formula  space group  case  method  surface energy [J/m²]
erbium magnesium silicide Er4Mg3Si2  P2/m, No. 10  (0 0 1) facet  r2SCAN meta-GGA  1.01